Compound & Symmetry & Method & Remark & Energy of formation [eV/atom] \\
\hline
Mo1 N2 Ta1 & P-6m2, no. 187 & PET-MAD-S 1.6 (machine-learned potential) & - & -0.73 \\
La1 Mg2 & P6_3/mmc, no. 194 & TPSS & doubtful: it includes the strain energy of another functional's geometry & 0.03 \\
ordered Ta0.25Nb0.75Co2 & P-4m2, no. 115 & DFT (PBE) & doubtful: it includes the strain energy of another functional's geometry & -0.14 \\
C1 Hf1 N1 Ti1 & P4/mmm, no. 123 & DFT (PBEsol) & - & -1.41 \\
ordered MgS0.6Se0.4 & Cm, no. 8 & DFT (PBEsol) & - & -1.33 \\
Cd1 F7 Li2 Mn1 & Imma, no. 74 & PBE+U & - & -2.73 \\
thortveitite-type indium germanate & - & vdW-DF-cx & doubtful: it includes the strain energy of another functional's geometry & -1.72 \\
Mo1 O5 W1 & I4mm, no. 107 & DFT-LDA & doubtful: it includes the strain energy of another functional's geometry & -2.18 \\
Cu2Al3 & P-3m1 & PET-OMat-S (machine-learned potential) & - & -0.17 \\
Cd3PbTe4 & Amm2 & PBEsol+D3(BJ) & doubtful: it includes the strain energy of another functional's geometry & -0.14 \\
MoTiN2 & P-6m2 & PET-MAD-S 1.6 (machine-learned potential) & - & -1.15 \\
Hf2GeSiO8 & Pmmm & SevenNet-l3i5 (machine-learned potential) & - & -2.70 \\